{"formula": "Ru(0001), with a quarter layer of O in hcp hollows (2×2)", "case": "surface Ru atom (bonded to O and 9 Ru, and to 2 C of the adsorbate; 1.1 Å below the adsorbate-free surface's top heavy atom) beside intact adsorbed C2H2, coverage 0.99 per nm²", "xc": "PBEsol ΔSCF on r2SCAN+rVV10 geometries", "Ru 3d5/2 binding energy (referenced to the Fermi level, calibrated to one measured line) [eV]": 280.28, "Ru 3d5/2 CLS relative to the substrate component [eV]": 0.29}
{"formula": "clean p(2×2)-reconstructed Si0.5Ge0.5(100) surface with asymmetric dimers", "case": "Ru atom (in O3Ru; bonded to 3 O, and to Si and 2 Ge of the surface) of reacted RuO4 (split into ORu (on Ge and Si), 2 × O (on Ge and Si) and O (on Si)), coverage = 0.82/nm2", "xc": "HSE06 ΔSCF on r2SCAN+rVV10 geometries", "remark": "its lab check passed, but had no case like this; one random arrangement of the alloy; its calibration, in a metal, may not carry over; other products may be lower; less sure for a transition metal in a compound", "Ru 3d5/2 binding energy (referenced to the vacuum level of the adsorbate-free surface, calibrated to one measured line) [eV]": 284.45}
{"formula": "clean Si(100)-p(2×2) surface with asymmetric dimers", "case": "Ru atom (in O4Ru; bonded to 4 O) of reacted RuO4 (inserted into a surface Si-Si bond), coverage = 0.85/nm2", "xc": "r2SCAN ΔSCF on r2SCAN+rVV10 geometries", "remark": "its lab check passed, but had no case like this; its calibration, in a metal, may not carry over; other products may be lower; less sure, as electrons probably drifted into a level that the hole pulls down; about the mean of a spin-split line; less sure for a transition metal in a compound", "Ru 3d5/2 binding energy (referenced to the vacuum level of the adsorbate-free surface, calibrated to one measured line) [eV]": 285.96}